Relaxed structures from a DFT study of interstitial C near the interface of Al2O3 on 4H-SiC(0001)

They can include metastable forms and reference structures, such as a clean host or a free molecule. Learned potentials proposed many of the starting structures, and made any amorphous part.

A periodic cell (Al50C76H4O81Si75, charge -3, net moment 1 μB), relaxed in r2SCAN:
286
Lattice="11.0974 0 0 -0.4268 11.0892 0 0.2194 0.2714 24.2736" pbc="T T T"
C 8.186 0.736 0.117
C 4.3 4.405 0.097
C 6.496 6.639 0.228
C 0.434 8.176 0.195
C 8.67 8.865 0.236
C 5.167 1.445 0.284
C 10.339 3.041 0.265
C 7.316 3.675 0.267
C 3.462 7.475 0.292
C 5.588 9.566 0.256
C 2.605 10.281 0.306
C 0.071 0.09 0.388
C 1.292 5.198 0.38
C 9.461 5.932 0.441
C 2.193 2.2 0.493
Si 4.748 6.137 0.738
Si 6.479 0.206 0.803
Si 8.607 2.466 0.805
Si 5.581 3.214 0.801
Si 1.72 6.977 0.848
Si 6.89 8.36 0.822
Si 8.994 10.613 0.849
Si 3.467 0.91 0.863
Si 2.656 3.958 0.862
Si 7.724 5.402 0.895
Si 0.946 9.806 0.927
Si 0.468 1.829 0.977
Si 9.917 7.659 0.96
Si 3.914 9.147 0.982
Si 10.714 4.706 1.077
C 6.46 0.255 2.74
C 5.583 3.218 2.738
C 4.736 6.176 2.709
C 3.466 0.991 2.79
C 8.592 2.47 2.75
C 2.61 3.976 2.789
C 7.723 5.426 2.798
C 1.752 6.933 2.777
C 9.873 7.667 2.839
C 6.906 8.39 2.751
C 0.891 9.877 2.815
C 9.01 10.621 2.763
C 0.468 1.771 2.853
C 10.71 4.705 2.908
C 3.904 9.141 2.853
Si 1.759 0.517 3.423
Si 9.849 1.256 3.422
Si 6.873 1.986 3.364
Si 3.89 2.729 3.393
Si 8.985 4.19 3.439
Si 6.003 4.942 3.38
Si 3.043 5.702 3.387
Si 8.156 7.157 3.416
Si 5.185 7.89 3.388
Si 2.188 8.646 3.435
Si 10.283 9.395 3.431
Si 7.303 10.118 3.389
Si 4.332 10.866 3.421
Si 0.917 3.482 3.465
Si 0.058 6.446 3.458
C 1.751 0.514 5.321
C 9.85 1.257 5.322
C 6.866 1.991 5.288
C 3.884 2.733 5.306
C 0.906 3.478 5.347
C 8.994 4.204 5.334
C 6.008 4.951 5.296
C 3.035 5.699 5.305
C 0.048 6.439 5.344
C 8.15 7.167 5.32
C 5.172 7.899 5.305
C 2.177 8.647 5.331
C 10.281 9.399 5.326
C 7.296 10.122 5.301
C 4.316 10.869 5.32
Si 6.445 0.267 5.931
Si 3.459 1.01 5.936
Si 0.469 1.746 5.939
Si 8.56 2.483 5.943
Si 5.592 3.228 5.923
Si 2.615 3.973 5.94
Si 10.71 4.708 5.949
Si 7.713 5.444 5.938
Si 4.739 6.183 5.939
Si 9.854 7.671 5.944
Si 6.869 8.399 5.942
Si 3.892 9.139 5.939
Si 0.896 9.88 5.945
Si 8.995 10.623 5.941
Si 1.758 6.922 5.953
C 6.433 0.265 7.822
C 3.452 1.012 7.824
C 0.465 1.746 7.823
C 8.554 2.487 7.837
C 5.593 3.236 7.821
C 2.607 3.973 7.83
C 10.704 4.708 7.833
C 7.719 5.454 7.826
C 4.735 6.188 7.839
C 1.753 6.918 7.841
C 9.851 7.675 7.824
C 6.86 8.407 7.839
C 3.88 9.144 7.84
C 0.895 9.873 7.831
C 8.992 10.628 7.828
Si 10.271 2.976 8.443
Si 8.123 0.756 8.468
Si 5.163 1.51 8.45
Si 2.175 2.248 8.45
Si 7.289 3.746 8.481
Si 4.314 4.461 8.471
Si 1.318 5.194 8.47
Si 9.424 5.955 8.463
Si 6.445 6.677 8.484
Si 3.456 7.422 8.484
Si 0.463 8.144 8.466
Si 8.567 8.903 8.468
Si 5.581 9.636 8.496
Si 2.597 10.378 8.475
Si 10.71 11.104 8.45
C 5.153 1.522 10.318
C 2.169 2.257 10.346
C 10.257 2.968 10.319
C 9.437 5.975 10.334
C 8.563 8.916 10.345
C 10.71 11.095 10.331
C 8.097 0.753 10.366
C 7.294 3.768 10.399
C 4.307 4.456 10.372
C 1.308 5.182 10.367
C 6.45 6.677 10.376
C 3.444 7.424 10.383
C 0.467 8.132 10.354
C 5.566 9.634 10.411
C 2.587 10.389 10.378
Si 0.455 1.742 10.905
Si 8.545 2.482 10.901
Si 8.987 10.637 10.949
Si 6.371 0.275 11.038
Si 3.454 1.04 10.96
Si 5.589 3.228 10.998
Si 2.592 3.973 10.968
Si 10.675 4.706 10.961
Si 4.742 6.191 10.981
Si 1.738 6.893 10.993
Si 9.848 7.697 10.988
Si 6.862 8.403 11.026
Si 3.857 9.149 11.032
Si 0.881 9.849 10.973
Si 7.771 5.512 11.066
H 0.459 1.721 12.385
O 10.558 4.649 12.546
H 4.713 6.164 12.472
O 3.524 1.155 12.599
O 8.469 2.426 12.554
O 2.663 3.985 12.636
O 1.82 6.836 12.638
O 9.753 7.872 12.637
O 6.921 8.284 12.62
O 0.821 9.636 12.606
O 9.103 10.742 12.577
O 6.143 0.369 12.67
O 5.589 3.129 12.65
O 8.011 5.677 12.697
O 3.735 9.247 12.678
Al 8.136 7.478 13.602
Al 6.909 2.314 13.671
Al 3.649 2.725 13.71
Al 9.306 4.184 13.698
Al 10.253 9.428 13.749
Al 4.214 10.9 13.71
Al 9.597 1.083 13.764
Al 2.093 8.61 13.761
Al 2.516 5.484 13.905
O 10.281 2.69 14.233
O 10.552 11.185 14.422
O 7.97 1.028 14.546
O 2.62 10.329 14.502
O 4.867 1.686 14.623
O 7.697 3.752 14.558
O 8.767 8.9 14.65
O 2.069 1.922 14.719
O 3.797 4.339 14.728
O 2.875 7.124 14.704
O 0.511 8.725 14.848
O 1.172 4.705 14.922
Al 1.166 11.241 14.865
Al 0.691 2.969 15.069
O 9.654 5.337 15.1
O 7.538 6.887 15.224
O 5.272 10.306 15.26
Al 7.692 5.181 15.658
Al 6.741 11.222 15.783
Al 0.075 5.687 15.923
Al 8.159 8.395 16.283
Al 4.757 1.504 16.362
Al 4.348 4.481 16.399
O 6.13 4.458 16.509
Al 2.96 7.239 16.459
O 0.731 10.755 16.625
O 6.454 1.532 16.73
O 0.075 2.455 16.696
O 1.083 6.944 16.712
O 4.686 7.704 16.734
Al 0.448 8.678 16.695
Al 4.429 9.544 16.726
O 2.597 8.969 16.942
O 7.564 10.125 16.877
O 9.754 8.468 17.127
O 3.662 11.192 17.086
O 4.028 2.895 17.198
O 3.166 5.567 17.233
O 8.49 4.766 17.31
Al 7.115 3.11 17.397
O 0.089 4.877 17.532
Al 0.439 1.004 17.597
Al 9.96 3.56 17.629
O 8.683 2.283 17.656
O 7.256 7.385 17.757
Al 2.168 10.578 17.793
O 2.027 1.219 18.325
Al 1.662 5.435 18.285
Al 5.47 7.636 18.332
O 5.467 9.492 18.304
Al 8.332 6.176 18.458
O 0.592 8.92 18.578
Al 7.001 10.28 18.617
Al 3.217 2.445 18.704
O 10.472 0.4 18.874
O 6.524 3.388 19.027
Al 9.914 8.675 18.972
O 2.085 3.777 19.087
Al 9.059 1.553 19.315
O 10.235 3.022 19.322
O 9.692 6.933 19.304
O 7.336 0.82 19.444
O 2.54 10.164 19.441
O 5.493 6.241 19.545
O 3.723 7.923 19.52
O 8.176 9.332 19.516
O 4.459 1.494 19.7
O 1.554 6.546 19.676
Al 1.993 8.425 19.714
O 8.034 5.283 19.923
Al 0.703 3.192 20.059
Al 6.071 2.184 20.23
Al 6.321 4.814 20.169
Al 3.482 11.115 20.491
Al 10.547 11.256 20.686
O 0.938 1.654 20.835
Al 4.404 7.01 20.8
O 10.208 9.403 20.755
O 5.077 3.666 20.949
Al 9.364 6.16 20.944
O 9.439 0.976 21.112
O 0.502 4.468 21.176
Al 8.445 9.145 21.343
Al 1.423 6.032 21.44
O 3.324 5.857 21.615
O 8.238 7.383 21.619
O 1.687 8.739 21.556
O 4.407 10.131 21.578
O 10.883 6.907 21.745
O 7.206 2.298 21.771
O 5.692 7.815 21.763
O 2.926 0.35 21.893
O 6.577 5.185 22
O 7.147 10.248 21.971
O 9.224 4.658 22.137
Al 8.166 0.833 22.337
Al 1.971 1.709 22.319
O 2.754 3.199 22.282
Al 4.058 4.325 22.293
Al -0.005 8.619 22.379
O 0.007 10.724 22.427
Al 7.653 3.909 22.586
Al 6.879 6.804 22.55
Al 5.623 9.429 22.567
Al 2.84 9.778 22.641
Al 10.834 4.287 22.781
O 9.291 9.1 23.082
O 1.152 5.357 23.246
O 3.704 8.256 23.195
C 0.654 0.55 23.316
H 5.337 1.706 23.459
H 9.741 6.28 23.629

A periodic cell (Al50C76H4O81Si75, charge -2), relaxed in r2SCAN:
286
Lattice="11.0974 0 0 -0.4268 11.0892 0 0.2194 0.2714 24.2736" pbc="T T T"
C 8.212 0.757 0.109
C 4.327 4.451 0.158
C 6.513 6.662 0.231
C 0.45 8.202 0.186
C 8.691 8.884 0.229
C 5.602 9.59 0.244
C 5.207 1.483 0.272
C 2.296 2.338 0.276
C 10.359 3.075 0.258
C 7.343 3.699 0.263
C 3.474 7.506 0.298
C 2.622 10.326 0.274
C 0.095 0.127 0.367
C 1.31 5.239 0.407
C 9.479 5.956 0.435
Si 6.504 0.229 0.797
Si 3.508 0.958 0.839
Si 8.631 2.487 0.805
Si 5.619 3.242 0.827
Si 4.774 6.187 0.768
Si 6.91 8.387 0.82
Si 9.017 10.635 0.843
Si 0.52 1.885 0.906
Si 7.745 5.427 0.899
Si 1.734 7.016 0.861
Si 0.968 9.835 0.915
Si 2.689 4.052 0.951
Si 9.934 7.684 0.962
Si 3.93 9.186 0.975
Si 10.73 4.739 1.086
C 6.481 0.284 2.73
C 8.618 2.497 2.741
C 5.61 3.246 2.746
C 4.755 6.211 2.721
C 6.925 8.419 2.745
C 3.481 1.035 2.754
C 0.524 1.812 2.791
C 2.634 4.01 2.82
C 7.742 5.453 2.797
C 1.769 6.964 2.784
C 9.891 7.692 2.836
C 3.918 9.175 2.843
C 0.911 9.907 2.799
C 9.034 10.648 2.75
C 10.727 4.733 2.91
Si 1.783 0.546 3.405
Si 9.887 1.287 3.393
Si 6.9 2.01 3.367
Si 3.916 2.757 3.403
Si 9.003 4.217 3.442
Si 6.025 4.974 3.39
Si 3.063 5.743 3.409
Si 8.173 7.185 3.417
Si 5.204 7.927 3.392
Si 2.204 8.678 3.436
Si 10.303 9.421 3.426
Si 7.324 10.147 3.385
Si 4.348 10.901 3.407
Si 0.934 3.512 3.469
Si 0.074 6.475 3.465
C 1.767 0.541 5.304
C 9.877 1.284 5.299
C 6.885 2.015 5.284
C 3.901 2.757 5.306
C 0.919 3.501 5.344
C 9.008 4.229 5.331
C 6.022 4.978 5.298
C 3.049 5.727 5.312
C 0.062 6.463 5.346
C 8.163 7.192 5.317
C 5.186 7.928 5.303
C 2.191 8.674 5.327
C 10.297 9.423 5.318
C 7.313 10.149 5.293
C 4.329 10.899 5.306
Si 6.459 0.291 5.926
Si 3.472 1.034 5.933
Si 0.486 1.769 5.937
Si 8.58 2.505 5.937
Si 5.609 3.252 5.925
Si 2.628 3.997 5.942
Si 7.728 5.468 5.94
Si 4.754 6.211 5.943
Si 9.867 7.695 5.945
Si 6.883 8.426 5.941
Si 3.905 9.168 5.937
Si 0.91 9.906 5.941
Si 9.014 10.65 5.932
Si 10.722 4.731 5.952
Si 1.77 6.949 5.958
C 6.442 0.285 7.815
C 3.46 1.031 7.819
C 0.475 1.765 7.819
C 8.565 2.506 7.83
C 5.603 3.256 7.818
C 2.615 3.994 7.829
C 10.712 4.728 7.833
C 7.728 5.474 7.826
C 4.745 6.211 7.836
C 1.761 6.94 7.842
C 9.86 7.695 7.821
C 6.869 8.428 7.834
C 3.89 9.167 7.836
C 0.904 9.895 7.825
C 9.003 10.65 7.819
Si 5.171 1.528 8.445
Si 2.184 2.266 8.449
Si 10.279 2.993 8.444
Si 10.718 11.124 8.449
Si 8.133 0.776 8.462
Si 7.298 3.764 8.48
Si 4.322 4.483 8.466
Si 1.323 5.214 8.472
Si 9.432 5.975 8.464
Si 6.454 6.699 8.482
Si 3.464 7.443 8.482
Si 0.47 8.166 8.465
Si 8.576 8.924 8.464
Si 5.59 9.657 8.492
Si 2.604 10.397 8.473
C 5.156 1.536 10.313
C 2.175 2.271 10.343
C 10.258 2.981 10.321
C 9.438 5.989 10.336
C 8.566 8.931 10.34
C 10.714 11.109 10.331
C 8.102 0.768 10.359
C 7.293 3.782 10.401
C 4.308 4.476 10.363
C 1.307 5.197 10.37
C 6.452 6.695 10.37
C 3.448 7.441 10.38
C 0.469 8.148 10.352
C 5.571 9.653 10.406
C 2.589 10.403 10.376
Si 0.46 1.756 10.907
Si 8.544 2.493 10.905
Si 8.989 10.649 10.944
Si 6.378 0.293 11.031
Si 3.457 1.051 10.957
Si 5.583 3.244 10.987
Si 2.594 3.989 10.959
Si 10.671 4.717 10.969
Si 4.745 6.208 10.976
Si 1.739 6.91 10.988
Si 9.848 7.71 10.986
Si 6.865 8.419 11.023
Si 3.863 9.164 11.024
Si 0.882 9.862 10.976
Si 7.768 5.527 11.065
H 0.472 1.731 12.386
H 4.718 6.178 12.467
O 3.531 1.154 12.6
O 8.449 2.426 12.558
O 5.543 3.135 12.646
O 2.67 3.994 12.627
O 10.533 4.645 12.553
O 1.816 6.852 12.636
O 9.743 7.873 12.635
O 6.915 8.294 12.618
O 0.819 9.64 12.61
O 9.091 10.739 12.573
O 6.154 0.398 12.669
O 7.99 5.69 12.698
O 3.752 9.258 12.67
Al 8.114 7.461 13.598
Al 6.864 2.267 13.671
Al 3.725 2.752 13.661
Al 9.281 4.136 13.694
Al 4.207 10.872 13.692
Al 9.581 1.058 13.772
Al 2.072 8.583 13.756
Al 10.232 9.405 13.75
Al 2.508 5.468 13.901
O 10.275 2.66 14.226
O 10.534 11.155 14.43
O 7.662 3.726 14.549
O 2.612 10.301 14.502
O 7.961 1.008 14.561
O 4.912 1.696 14.608
O 2.061 1.888 14.742
O 3.804 4.337 14.716
O 2.865 7.103 14.703
O 8.743 8.88 14.654
O 0.489 8.677 14.842
Al 1.155 11.219 14.844
O 1.165 4.679 14.921
Al 0.685 2.938 15.066
O 9.63 5.28 15.116
O 7.526 6.859 15.235
O 5.258 10.293 15.261
Al 7.677 5.144 15.656
Al 6.728 11.202 15.795
Al 0.056 5.649 15.919
Al 4.743 1.475 16.337
Al 8.128 8.362 16.28
Al 4.334 4.459 16.39
O 6.11 4.43 16.532
Al 2.947 7.213 16.452
O 0.696 10.698 16.614
O 11.12 2.427 16.695
O 1.069 6.901 16.721
Al 0.418 8.637 16.685
Al 4.414 9.52 16.724
O 6.429 1.499 16.76
O 4.667 7.683 16.752
O 2.577 8.937 16.94
O 7.533 10.091 16.892
O 9.722 8.419 17.126
O 3.64 11.168 17.072
O 4.005 2.865 17.166
O 3.157 5.543 17.229
O 8.454 4.739 17.328
Al 7.057 3.086 17.437
O 0.069 4.84 17.534
Al 0.404 0.959 17.558
Al 9.916 3.541 17.623
O 8.632 2.269 17.695
O 7.203 7.357 17.788
Al 2.143 10.547 17.758
O 1.992 1.181 18.285
Al 1.646 5.416 18.258
O 5.426 9.472 18.334
Al 5.423 7.605 18.363
Al 8.267 6.134 18.471
O 0.556 8.854 18.578
Al 6.973 10.245 18.628
Al 3.188 2.397 18.651
O 10.447 0.398 18.867
Al 9.884 8.616 18.962
O 6.421 3.357 19.077
O 2.073 3.74 19.066
Al 9.028 1.54 19.331
O 10.174 3.047 19.345
O 9.649 6.877 19.304
O 2.499 10.122 19.409
O 7.305 0.788 19.476
O 8.163 9.306 19.523
O 5.42 6.176 19.574
O 3.696 7.89 19.565
O 4.429 1.458 19.669
O 1.547 6.486 19.689
Al 1.962 8.387 19.704
O 7.957 5.255 19.945
Al 0.663 3.18 19.999
Al 6.246 4.765 20.212
Al 6.039 2.113 20.26
Al 3.499 11.045 20.422
Al 10.53 11.213 20.65
O 10.202 9.359 20.747
O 0.957 1.642 20.768
Al 4.366 6.957 20.839
Al 9.316 6.133 20.936
O 9.448 0.96 21.11
O 4.961 3.55 21.095
O 0.654 4.329 21.268
Al 8.44 9.119 21.346
Al 1.427 5.991 21.448
O 8.219 7.357 21.631
O 1.676 8.707 21.551
O 4.417 10.109 21.553
O 3.312 5.751 21.668
O 10.874 6.837 21.737
O 2.938 0.324 21.818
O 7.214 2.284 21.768
O 5.672 7.78 21.768
O 6.531 5.141 22.025
O 7.155 10.23 21.976
O 9.241 4.632 22.1
Al 1.917 1.603 22.236
Al 8.177 0.819 22.338
Al -0.009 8.578 22.372
O -0.016 10.715 22.406
Al 4.083 4.298 22.47
Al 7.668 3.889 22.582
Al 6.859 6.776 22.558
Al 5.626 9.412 22.56
Al 2.844 9.764 22.618
Al 10.838 4.311 22.8
O 2.751 2.946 23.017
O 9.299 9.071 23.075
O 3.703 8.251 23.187
C 0.654 0.543 23.292
O 1.185 5.362 23.273
H 5.398 1.751 23.447
H 9.755 6.301 23.622

A periodic cell (Al50C76H4O81Si75, charge +2), relaxed in r2SCAN:
286
Lattice="11.0974 0 0 -0.4268 11.0892 0 0.2194 0.2714 24.2736" pbc="T T T"
C 8.23 0.778 0.088
C 10.367 3.057 0.237
C 7.332 3.725 0.213
C 4.315 4.433 0.185
C 6.514 6.647 0.212
C 0.465 8.198 0.22
C 8.721 8.9 0.227
C 5.625 9.605 0.199
C 5.21 1.494 0.298
C 3.452 7.474 0.323
C 0.255 0.075 0.372
C 2.257 2.349 0.364
C 1.312 5.234 0.394
C 9.487 5.957 0.427
C 2.676 10.374 0.709
Si 6.527 0.25 0.807
Si 8.633 2.506 0.79
Si 4.779 6.165 0.786
Si 6.938 8.383 0.796
Si 9.077 10.674 0.803
Si 0.532 1.876 0.938
Si 5.632 3.255 0.851
Si 7.753 5.431 0.901
Si 1.723 6.996 0.914
Si 3.534 1.074 0.977
Si 2.673 4.062 1.012
Si 9.938 7.68 0.996
Si 4.02 9.126 0.966
Si 0.942 9.808 1.036
Si 10.735 4.729 1.08
C 6.497 0.289 2.721
C 8.624 2.51 2.721
C 4.763 6.217 2.719
C 6.938 8.426 2.715
C 9.063 10.658 2.718
C 3.499 1.061 2.847
C 0.524 1.802 2.803
C 5.625 3.259 2.752
C 7.754 5.459 2.787
C 1.772 6.963 2.808
C 9.901 7.695 2.848
C 3.916 9.194 2.843
C 2.641 4.026 2.856
C 10.739 4.734 2.901
C 0.937 9.898 2.886
Si 9.891 1.294 3.4
Si 6.918 2.022 3.373
Si 9.016 4.224 3.444
Si 6.046 4.983 3.401
Si 3.072 5.753 3.441
Si 8.184 7.187 3.421
Si 5.238 7.919 3.387
Si 7.35 10.156 3.371
Si 4.378 10.916 3.437
Si 1.786 0.558 3.46
Si 3.939 2.799 3.452
Si 0.936 3.515 3.488
Si 0.078 6.47 3.489
Si 2.214 8.664 3.483
Si 10.298 9.423 3.453
C 1.782 0.553 5.333
C 9.89 1.294 5.296
C 6.903 2.026 5.277
C 3.921 2.775 5.329
C 9.024 4.239 5.325
C 6.041 4.991 5.294
C 3.064 5.738 5.325
C 8.178 7.203 5.308
C 5.201 7.945 5.287
C 10.312 9.431 5.329
C 7.337 10.159 5.273
C 4.35 10.905 5.315
C 0.931 3.507 5.352
C 0.076 6.468 5.356
C 2.214 8.678 5.351
Si 6.487 0.303 5.925
Si 3.493 1.048 5.949
Si 8.6 2.518 5.938
Si 5.636 3.266 5.933
Si 7.748 5.48 5.941
Si 4.771 6.221 5.944
Si 6.907 8.442 5.933
Si 9.03 10.663 5.937
Si 0.496 1.781 5.956
Si 2.639 4.009 5.959
Si 10.735 4.738 5.965
Si 1.783 6.954 5.979
Si 9.883 7.701 5.955
Si 3.926 9.177 5.952
Si 0.925 9.914 5.961
C 6.468 0.299 7.805
C 3.484 1.046 7.821
C 0.496 1.777 7.831
C 8.591 2.521 7.822
C 5.63 3.272 7.813
C 2.634 4.005 7.835
C 10.733 4.737 7.84
C 7.753 5.49 7.818
C 4.768 6.229 7.826
C 9.882 7.708 7.824
C 6.89 8.441 7.817
C 3.912 9.179 7.837
C 0.925 9.907 7.835
C 9.025 10.662 7.816
C 1.777 6.952 7.852
Si 8.16 0.793 8.45
Si 5.196 1.543 8.434
Si 2.208 2.278 8.458
Si 10.301 3.004 8.453
Si 7.331 3.78 8.467
Si 4.346 4.499 8.453
Si 1.344 5.225 8.477
Si 9.455 5.988 8.465
Si 6.477 6.713 8.471
Si 3.485 7.453 8.476
Si 0.489 8.181 8.476
Si 8.595 8.935 8.457
Si 5.618 9.671 8.477
Si 2.628 10.415 8.469
Si 10.739 11.136 8.456
C 8.135 0.787 10.339
C 5.187 1.558 10.3
C 10.285 2.991 10.33
C 4.34 4.495 10.342
C 9.467 6.004 10.335
C 8.584 8.941 10.331
C 10.738 11.123 10.338
C 2.207 2.284 10.359
C 7.335 3.799 10.381
C 1.336 5.209 10.375
C 6.477 6.709 10.355
C 3.47 7.45 10.372
C 0.492 8.171 10.37
C 5.6 9.669 10.383
C 2.619 10.427 10.367
Si 0.487 1.769 10.92
Si 8.57 2.505 10.902
Si 5.63 3.273 10.926
Si 2.633 4.006 10.945
Si 9.006 10.658 10.923
Si 6.422 0.314 10.985
Si 3.495 1.07 10.956
Si 10.699 4.729 10.963
Si 7.794 5.543 11.047
Si 4.775 6.224 10.965
Si 1.761 6.923 10.975
Si 9.864 7.725 10.982
Si 6.882 8.43 11.01
Si 3.891 9.175 10.973
Si 0.917 9.892 10.974
H 0.518 1.727 12.398
O 10.58 4.659 12.546
H 4.74 6.188 12.457
O 6.205 0.42 12.623
O 3.62 1.161 12.632
O 8.448 2.429 12.564
O 5.606 3.197 12.597
O 2.77 4.018 12.623
O 1.831 6.87 12.64
O 9.74 7.899 12.637
O 6.904 8.294 12.607
O 3.77 9.282 12.622
O 0.896 9.707 12.625
O 9.07 10.732 12.558
O 8.003 5.697 12.684
Al 4.013 2.916 13.538
Al 4.26 10.863 13.478
Al 8.093 7.428 13.568
Al 6.89 2.305 13.709
Al 9.323 4.11 13.654
Al 2.005 8.495 13.678
Al 10.132 9.431 13.712
Al 9.551 1.053 13.762
Al 2.546 5.441 13.901
O 10.303 2.631 14.168
O 10.454 11.117 14.439
O 7.951 1.019 14.615
O 5.076 1.901 14.616
O 7.694 3.742 14.564
O 8.667 8.905 14.636
O 2.7 10.142 14.605
O 3.908 4.397 14.713
O 2.884 7.108 14.716
O 0.454 8.736 14.785
Al 1.079 11.039 14.833
O 2.002 1.667 14.926
O 1.247 4.576 14.932
O 9.703 5.259 15.042
Al 0.697 2.824 15.055
O 5.171 10.399 15.077
O 7.548 6.829 15.238
Al 7.829 5.127 15.669
Al 6.642 11.175 15.763
Al 0.105 5.541 15.898
Al 3.846 9.601 16.018
Al 4.659 1.409 16.24
Al 8.096 8.368 16.224
Al 4.387 4.425 16.397
Al 2.859 7.186 16.464
Al 0.36 8.614 16.616
O 0.565 10.632 16.613
O 10.949 2.409 16.662
O 6.167 4.402 16.696
O 1.002 6.877 16.653
O 4.544 8.018 16.811
O 6.319 1.37 16.858
O 2.323 8.886 16.863
O 7.309 10.025 16.926
O 3.516 11.086 17.005
O 9.664 8.434 17.131
O 4.023 2.811 17.152
O 3.233 5.573 17.246
O 8.713 4.985 17.272
Al 0.314 0.955 17.483
O 0.218 4.76 17.548
Al 6.781 2.948 17.586
Al 9.922 3.609 17.65
O 7.24 7.429 17.738
Al 1.981 10.476 17.781
O 8.457 2.528 17.882
O 1.906 1.126 18.242
Al 5.584 7.786 18.215
Al 1.75 5.299 18.281
Al 8.494 6.333 18.347
Al 3.206 2.227 18.6
O 0.505 8.957 18.582
Al 6.993 10.329 18.684
O 10.372 0.424 18.845
Al 9.849 8.781 18.959
O 5.444 9.481 18.992
O 2.227 3.674 19.096
O 10.325 2.991 19.313
O 6.101 3.429 19.287
Al 9.008 1.654 19.36
O 9.748 7.038 19.355
O 2.561 10.023 19.373
O 7.266 0.854 19.509
O 4.485 1.184 19.538
O 5.325 6.428 19.49
O 8.152 9.33 19.512
O 1.632 6.474 19.66
O 8.045 5.388 19.777
Al 1.731 8.381 19.757
Al 4.173 10.468 19.76
Al 6.382 5.053 19.938
Al 0.805 3.086 19.998
Al 5.873 2.044 20.4
O 3.39 8.118 20.517
Al 10.943 0.236 20.622
O 1.355 1.581 20.767
O 10.144 9.511 20.765
Al 9.354 6.187 20.907
Al 4.423 6.865 20.999
O 9.449 1.182 21.069
O 0.65 4.271 21.237
Al 8.445 9.152 21.332
Al 1.468 5.865 21.424
O 4.324 2.674 21.532
O 1.333 8.941 21.507
O 3.38 5.528 21.606
O 8.198 7.364 21.613
O 4.272 10.35 21.615
O 10.921 6.8 21.72
O 7.11 2.328 21.787
O 6.352 5.126 21.788
Al 2.759 1.734 21.875
O 5.664 7.887 21.852
O 7.188 10.337 21.919
O 9.194 4.664 22.04
Al 2.982 9.112 21.972
Al 8.221 0.93 22.332
O 10.748 11.21 22.4
Al 7.599 3.935 22.521
Al -0.084 8.461 22.479
Al 5.68 9.597 22.519
Al 3.95 4.149 22.623
Al 6.838 6.782 22.55
Al 10.819 4.276 22.771
O 2.222 0.332 22.92
O 9.336 9.064 23.063
O 2.564 2.945 23.173
O 1.204 5.353 23.248
O 3.518 8.035 23.184
C 0.925 0.289 23.279
H 5.374 1.773 23.477
H 9.749 6.288 23.613
